compound; space group; method; Voigt–Reuss–Hill shear modulus [GPa]; Young's modulus E in the Hill approximation [GPa]; C11 [GPa]; C12 [GPa]; C13 [GPa]; C33 [GPa]
Al9 Co1 Mo1 Ru1; R3, no. 146; PET-OMat-S (machine-learned potential); 32.16; 89.25; 166.1; 124.1; 89.72; 260.2